the gas-phase ion-pair formation e⁻ + TiCp(OMe) → Ti(OMe)⁺ + Cp⁻ + e⁻ / ωB97M-V//ωB97X-D3(BJ) (remark: not checked against measurements) / thermochemical onset at 0 K: 8.83 eV